{"compound": "HZO", "space_group": "Pc, no. 7", "system": "tungsten atom occupying a hafnium lattice site (WHf), polar orthorhombic phase, Hf and Zr in alternate (001) planes, charge -1, spin 3/2, about C1 symmetry, nucleus: Zr with 7 O at 2.05 to 2.24 Å, 3.41 Å from the atom with the most spin", "method": "DFT-HSE06", "remark": "not checked against measurements; the sign means little, as η is near 1", "⁹¹Zr quadrupole coupling constant CQ [MHz]": -16.3, "quadrupole asymmetry parameter": 0.91}
{"compound": "oxygen vacancy near the a-Y2O3/a-SiO2 interface", "system": "interface 1, depth 2.7 Å into a-Y2O3, 4 yttrium neighbors", "method": "DFT-r2SCAN", "remark": "one site in one model; a metastable level in HSE06; the glass itself may hold the carrier; the defect moves or rebonds away from this site; a nearby site is lower; a lower state of another sort isn't counted; a lower structure may be missing; the same calculation in HSE06 missed its lab check", "(+2/+1) charge transition level above the a-Y2O3 VBM [eV]": 3.65}
{"compound": "loss of one H atom from adsorbed HCOO to the Pt(111) surface, leaving CO2* and H*", "method": "harmonic transition-state theory on r2SCAN+rVV10//rev-vdW-DF2", "remark": "the same calculation in rev-vdW-DF2 missed its lab check on barriers", "base-10 logarithm of the forward reaction rate constant in s⁻¹ at 200 °C": 3.1, "base-10 logarithm of the forward reaction rate constant in s⁻¹ at 300 °C": 4.9, "base-10 logarithm of the forward reaction rate constant in s⁻¹ at 400 °C": 6.2, "log10 kb (s⁻¹ per site, unit coverages) at 300 °C": -1.5}
{"compound": "reaction SiH2Cl2* → SiH2Cl* + Cl* on Si-terminated MnP-type RhSi(011) (axes b < a < c) precovered with 8.8 Cl per nm²", "system": "lateral cell area: 1.58 nm²", "method": "rev-vdW-DF2", "remark": "this method missed its lab check on clean surfaces' barriers", "reaction barrier measured from the adsorbed reactant [eV]": 1.68, "transition-state energy relative to the gas-phase reactant [eV]": 1.36}
{"compound": "amorphous hydrogenated silicon carbide (a-SiC:H) containing 42 at.% hydrogen (Si40C44H60 model)", "system": "reaction Si-CH3 + HBr → Si-Br + CH4 of one molecule with one Si-CH3 bond, at one 1.87 Å bond picked for a low transition state, with the attacked Si bonded to 1 H and 3 C, and the leaving C to 3 H and 1 Si at angles of 107°, 112° and 114° to the bond, at the transition state", "method": "r2SCAN+rVV10", "remark": "the glass is a bond-switching model; a higher saddle may lie on the way", "imaginary normal-mode frequency with the remainder of the glass matrix immobilized [1/cm]": 121, "distance of the departing carbon atom from the attacked silicon atom [angstrom]": 2.16, "d(Si–Br) between the attacked atom and the Br from the molecule [angstrom]": 3.27, "distance between the Br of the molecule and the transferred H [angstrom]": 1.96, "internuclear distance r from the migrating H to the leaving-group C [angstrom]": 1.21}
{"compound": "h-BN", "space_group": "P63/mmc", "system": "Al on B's site next to B on N's site, at the measured lattice, charge +3, spin 1/2, about Cs symmetry, nucleus: N with 3 B at 1.52 Å and 1 Al at 1.98 Å, 4.0 Å from the atom with the most spin", "method": "r2SCAN on HSE06 geometries", "remark": "in a test radical the isotropic part was over 25% off the all-electron value", "isotropic hyperfine parameter A_iso of ¹⁴N [MHz]": 10.7, "dipolar hyperfine coupling T of ¹⁴N (A∥ = A_iso + 2T) [MHz]": 1.09}
{"compound": "hydrogen interstitial (H_i) in amorphous In-Si oxide with In:Si = 14:1", "method": "DFT-HSE06", "remark": "a learned potential made the glass; not checked against measurements", "standard deviation over sites of the lowest single-hop barrier for proton transfer to another O, charge +1 [eV]": 0.14}
{"compound": "fluorinated α-Al2O3(0001), θ(F) = 10.2 nm⁻²", "system": "reaction Al* + 3 F* + 2 NMe3(g) → Al vacancy + AlF3(NMe3)2(g) at a top Al atom (originally bonded to 3 F and 3 O), restructured surface, 1.37 nm² supercell", "method": "ωB97M-V//r2SCAN+rVV10", "remark": "not checked against measurements; the surface has many rebuilt forms, and lower ones may exist", "net reaction energy per atom removed [eV]": 1.54}
{"compound": "amorphous HfO2 surface at a coverage of 6.7 OH per nm²", "system": "Cl atom (bonded to Nb, and to Hf of the surface) of intact adsorbed NbCl5, adsorbate coverage of 0.84 per nm²", "method": "r2SCAN ΔSCF on r2SCAN+rVV10 geometries", "remark": "its lab check passed, but had no case like this; one small patch, and a learned potential made the glass; a bond of the surface opens", "Cl 2p3/2 binding energy (referenced to the vacuum level of the adsorbate-free surface, calibrated to one measured line) [eV]": 203.17}
{"compound": "gas-phase dissociative ionization e⁻ + Co(EtCp)(OH) → Co(EtCp) + OH⁺ + 2 e⁻", "method": "PBE0-D3(BJ)//ωB97X-D3(BJ)", "remark": "not checked against measurements", "thermochemical threshold at 0 K [eV]": 17.16}
{"compound": "cubic aluminum", "space_group": "Fm-3m, no. 225", "system": "argon interstitial migration, lowest-energy state has Ar occupying an Al site with that Al displaced, Ar partial pressure 1 bar, assuming dilute solution and no compound", "method": "RPBE + harmonic transition-state theory on rescaled r2SCAN geometries and vibrations", "remark": "not checked against measurements; the small cell strains the interstitial, raising its energy; the small cell strains the saddle, raising its energy; reaching this path from the most stable site may cost more", "log10 P (permeability in atoms/m/s, T = 100 °C)": -97.2, "log10 P (permeability in atoms/m/s, T = 400 °C)": -46.6, "log10 P (permeability in atoms/m/s, T = 800 °C)": -23.1}
{"compound": "In-Zn-O in the amorphous phase (In:Zn at. ratio 1:3)", "system": "O atom (bonded to 4 Zn; 2.52 Å from the defect) at interstitial H (charge -1; as H on metal; nearest metals Zn at 1.5 Å, Zn at 1.8 Å, Zn at 2.1 Å, Zn at 2.7 Å and Zn at 3.1 Å)", "method": "DFT-r2SCAN", "remark": "such values missed their lab check; a learned potential made the glass; usually not the lowest form at this charge", "C_Q(¹⁷O) [MHz]": 2.19, "η (EFG)": 0.88}